Simulation summary

Within r²SCAN+rVV10, VHTe2 (R3m) is found to have an E_form of -0.31 eV per atom.
Within r²SCAN, ZrPd5Sb (P4/mmm) is found to have an E_form of -0.65 eV per atom.
Zr5Nb (Cmmm) was studied in r²SCAN, where its E_form equals 0.10 eV per atom.
Within r²SCAN, Rb2KSbF6 (R3) is found to have an E_form of -2.80 eV per atom.